Compound, System, Method, Remark, Transition level above valence band of Al0.25Ga0.75N (0/-1) [eV]
a Ga vacancy near the interface of Si3N4 on the polar faces of Al0.25Ga0.75N, "3.9 Å into the Al0.25Ga0.75N from interface 2, the N face, (000-1), of Al0.25Ga0.75N against Si3N4, at a site bonded to 4 N", HISS, one site in one model; a nearby site is lower; a lower state of another sort isn't counted; the same calculation in HSE06 missed its lab check, 2.15